Computed values

r²SCAN ΔSCF on r²SCAN+rVV10 geometries predicts that a surface Ru atom (bonded to H and 9 Ru; 1.2 Å below the adsorbate-free surface's top heavy atom) beside reacted SiH2(NMe2)2 (split into C4H12N2Si (on O and Ru) and 2 × H (on Ru)) on O(2×2)/Ru(0001) surface with hcp-site O at 1/4 ML coverage (surface concentration Γ = 0.99 nm⁻²) (remark: its lab check passed, but had no case like this; other products may be lower) has a core-level Ru 3d5/2 binding energy (from the Fermi level, calibrated to one measured line) of 279.46 eV, a core-level Ru 3d5/2 binding-energy shift (relative to the substrate's own line) of -0.53 eV, an initial-state part of the Ru 3d5/2 shift (relative to the substrate's own line) of -0.46 eV and a final-state (screening) part of the Ru 3d5/2 shift (relative to the substrate's own line) of -0.07 eV.